Calculated properties

- Sc₃GaB₅Al₃N₁₂ in P31m: PBEsol (remark: doubtful: the cell and its end members may not have kept one structure) energy of mixing ΔE_mix (reference states: ScGa₂AlN₄ and ScB₂AlN₄, both in space group P3m1) -5.720 meV atom⁻¹